First-principles data

Crystal  Space group  Theory  Main component V_zz of the EFG tensor at Mg [×10²¹ V/m²]  Asymmetry parameter of the electric field gradient at Mg  Mg quadrupolar coupling magnitude [MHz]  Frequency of the uppermost Mg NQR line [MHz]  Main component V_zz of the EFG tensor at As [×10²¹ V/m²]  Asymmetry parameter of the electric field gradient at As
Ba2Mg2As2O  P6_3/mmc  r²SCAN+rVV10  -1.07  0.00  5.17  1.55  -5.77  0.00